Computed values

HfZrSe₃Te (#6)
functional: PBE
remark: doubtful
electronic DOS in a window of about ±0.2 eV centered on the Fermi energy: 0.143 states/eV per atom

Hf₃C₂N, (001) film, approx. thickness 14 Å, Si instead of the outermost C
functional: optB88-vdW
electronic DOS in a window of about ±0.2 eV centered on the Fermi energy: 0.545 states/eV per atom

MgFeB4 (P6/mmm)
functional: LDA
electronic DOS in a window of about ±0.2 eV centered on the Fermi energy: 0.389 states/eV per atom
degree of spin polarisation around EF: 1.04 %
maximum local spin moment: 2.266 μ_B

AgCuIn₄ (#97), (100) slab, thickness t = 6.9 Å
functional: vdW-DF-cx
electronic DOS in a window of about ±0.2 eV centered on the Fermi energy: 0.436 states/eV per atom

Hf₂Zr₂N₃ (#160)
functional: r2SCAN
electronic DOS in a window of about ±0.2 eV centered on the Fermi energy: 0.635 states/eV per atom

HfVTe₄ (#10), sheet, 2 layers thick
functional: LDA (VWN)
electronic DOS in a window of about ±0.2 eV centered on the Fermi energy: 0.584 states/eV per atom
degree of spin polarisation around EF: 49.88 %
maximum local spin moment: 1.225 μ_B

PtNiSi₂ (#31), (100) slab, thickness t = 5.2 Å
functional: PBE
electronic DOS in a window of about ±0.2 eV centered on the Fermi energy: 0.447 states/eV per atom

Ta₂C (#166)
functional: r²SCAN+SOC
electronic DOS in a window of about ±0.2 eV centered on the Fermi energy: 0.462 states/eV per atom
average vF: 3.566 10⁵ m/s